| Compound | Symmetry | expt. | Theory | Remark | Result |
|---|---|---|---|---|---|
| HfMn | Pm-3m | - | DFT-r2SCAN | - | volume-normalized absorption cross section of a small nanosphere in water (400–700 nm) 19 μm²/μm³; volume-normalized absorption cross section of a small nanosphere in water (700–1350 nm) 8.9 μm²/μm³ |
| La2Ni4Zn5 | Fmmm | - | DFT-r2SCAN | metallic, and in good metals electrons carry most of the heat | K/G 2.68; longitudinal wave velocity 4.40 km s⁻¹; S-wave velocity V_S 2.19 km s⁻¹; mean sound velocity v_m 2.46 km s⁻¹; Θ_D 286 K; minimum lattice thermal conductivity κ_min 0.75 W/m-K |
| Y4Zr3O12 | P-1 | - | r2SCAN shifted to the HSE06 gap | - | refractive index n (λ → ∞) 1.99; optical permittivity ε_opt 3.96; refractive index at 589 nm 2.02; Δn (long-wavelength limit) 0.037; optical anisotropy Δn (589 nm) 0.039; ν_d 44 |
| La2Pt7Al12 | P-6 | - | DFT-r2SCAN | - | worst-axis ρ_0λ 58.9 ×10⁻¹⁶ Ω m² |
| V2WMo3 | Cmmm | - | DFT-r2SCAN | - | spectral width of the hyperbolic regime 0.00 eV; mean interband ε″ (800–2500 nm) 43 |
| Ba2AuAs | Fm-3m | - | r2SCAN+rVV10 | - | 4p orbital population per As atom (occupied states) 4.8; centroid of the occupied As 4p PDOS (E_VBM = 0) -1.02 eV |
| GdMg2 | Fd-3m | - | DFT-r2SCAN | - | bulk modulus 42 GPa |
| BaCaSe2 | R3m | - | r2SCAN+rVV10 | - | splitting of the top two valence bands 0.24 eV |
| CsLaCuO3 | C2/m | - | DFT-r2SCAN | - | hole effective mass along [010] 0.29 m_0; hole effective mass at 3 degrees from the direction perpendicular to the bc plane 11 m_0 |
| Bi2(SeO4)(TeO3)2 | C2/c | - | r2SCAN shifted to the HSE06 gap+SOC | - | refractive index n (λ → ∞) 2.08; optical permittivity ε_opt 4.31; refractive index at 589 nm 2.14; Δn (long-wavelength limit) 0.114; optical anisotropy Δn (589 nm) 0.128; ν_d 24 |
| Nd5Pm3N8 | R-3m | - | DFT-r2SCAN | - | E_form -1.62 eV/atom |
| La2Au4InGe3 | P-4m2 | - | DFT-r2SCAN | - | L* value 78; redness (a*) 2; b* 3; CIE 1976 a,b chroma 3 |
| BaMgAgAl | R3m | - | DFT-r2SCAN | - | interband imaginary permittivity ε″ at 0.5 eV 39; interband imaginary permittivity ε″ at 0.75 eV 51; interband imaginary permittivity ε″ at 1 eV 33; interband imaginary permittivity ε″ at 1.25 eV 20; interband imaginary permittivity ε″ at 1.5 eV 15; interband imaginary permittivity ε″ at 2 eV 8.5 |
| BaBi3 | Pm-3m | - | r2SCAN+rVV10 | - | volume per atom 33.3 Å³/atom |
| Sc4GaGeN | Cmcm | - | DFT-r2SCAN | - | magnitude of the Ge quadrupole coupling constant 20.4 MHz; highest Ge NQR frequency 3.40 MHz; electric field gradient (EFG) V_zz at nitrogen nuclei 3.01 ×10²¹ V/m²; η of the EFG at N 0.00; magnitude of the N quadrupole coupling constant 1.49 MHz; highest N NQR frequency 1.12 MHz |
| LiSc3I8 | R-3m | - | r2SCAN+rVV10 | - | modulus of the Sc atomic spin moment with SO coupling 0.46 μB; net spin magnetisation including spin-orbit coupling 2.00 μB per formula unit |
| DyNi4As2 | P42/mnm | - | DFT-r2SCAN | - | ω_p 2.85 eV; √⟨v_F²⟩ 2.53 ×10⁵ m/s; ρ_0 × λ 17.3 ×10⁻¹⁶ Ω m²; minimum plasma frequency 2.42 eV; largest principal plasma frequency 3.54 eV; product of resistivity and electron mean free path along the most favourable axis 11.9 ×10⁻¹⁶ Ω m² |
| Sr2Cu3AlGe4 | P-4m2 | - | DFT-r2SCAN | - | L* value 70; redness (a*) 3; b* -5; CIE 1976 a,b chroma 5 |
| TiNbAu4 | P4/mmm | - | DFT-r2SCAN | - | unscreened Drude plasma energy 6.29 eV; lowest unscreened intraband plasma energy over electric-field directions 5.05 eV; lowest plasmon excitation energy 12.05 eV; localized surface plasmon resonance quality factor −ε_1/ε_2 at 633 nm 0.20; α_s (opaque sample) 35 %; daylight transmission at 10 nm thickness 30 % |
| Mn(C4H4N2)2(SeCN)2 | C2/m | - | r2SCAN+rVV10 | - | electric field gradient (EFG) V_zz at manganese nuclei -3.54 ×10²¹ V/m²; η of the EFG at Mn 0.25; magnitude of the Mn quadrupole coupling constant 28.2 MHz; highest Mn NQR frequency 8.37 MHz; electric field gradient (EFG) V_zz at selenium nuclei 54.4 ×10²¹ V/m²; η of the EFG at Se 0.01 |
| Tl8HfMo6O24 | C2/m | - | DFT-r2SCAN | - | E_form -1.94 eV/atom |
| CsSrCdF6 | Imma | - | DFT-r2SCAN | - | nearest-neighbour Cd–F distance 2.07 Å; nearest-neighbour Sr–F distance 2.37 Å; nearest-neighbour Cs–F distance 2.94 Å |
| YScAu2Ga2 | P-3m1 | - | DFT-r2SCAN | - | volume-normalized absorption cross section of a small nanosphere in water (400–700 nm) 19 μm²/μm³; volume-normalized absorption cross section of a small nanosphere in water (700–1350 nm) 5.9 μm²/μm³ |
| CrFeNi6 | P4/mmm | - | DFT-r2SCAN | - | magnetic moment 1.21 μ_B/atom |
| TbAg2O4 | C2/c | - | DFT-r2SCAN | - | average Bader charge of Ag 1.01 e; average Bader charge of Tb 2.25 e; average Bader charge of O -1.07 e |
| RuIr3 | I4/mmm | - | DFT-r2SCAN | - | E_form -0.04 eV/atom |
| SrBr2·6H2O | P321 | density 2.428 g/cm³ | r2SCAN+rVV10 | - | formation energy relative to the convex hull 0.0 meV atom⁻¹; cohesive energy per atom 3.67 eV/atom; ρ_calc 2.52 g/cm^3 |
| TlCrP2O7 | P2_1/c | - | r2SCAN+U | - | slope of ln(magnetic moment) vs. ln(volume) 0.04; bulk modulus −V(∂P/∂V) 68.2 GPa |
| CaSc5In6 | Immm | - | DFT-r2SCAN | - | mean interband ε″ (800–2500 nm) 32 |
| Mg4Pd7Si6 | Im-3m | - | DFT-r2SCAN | - | interband imaginary permittivity ε″ at 3 eV 12; interband imaginary permittivity ε″ at 5 eV 7.8 |
| hydrodresserite (BaAl2(CO3)2(OH)4·3H2O) | - | - | r2SCAN+rVV10 | - | electric field gradient (EFG) V_zz at barium nuclei 5.17 ×10²¹ V/m²; η of the EFG at Ba 0.85; magnitude of the Ba quadrupole coupling constant 29.5 MHz; highest Ba NQR frequency 16.5 MHz |
| Tl2SrCaBr6 | R3 | - | r2SCAN+rVV10 | - | average Bader charge of Tl 0.71 e; average Bader charge of Sr 1.59 e; average Bader charge of Ca 1.57 e; average Bader charge of Br -0.76 e |